Calculated properties

Zn$_4$S$_2$SeTe (space group Pm, monoclinic), biaxial ε$_∥$ = -2.4% in (001) ∥ {10-10}_hex of the parent lattice by DFT-PBEsol => unit cell dimension a 6.349 Å, unit-cell parameter b 3.866 Å, lattice constant c 6.992 Å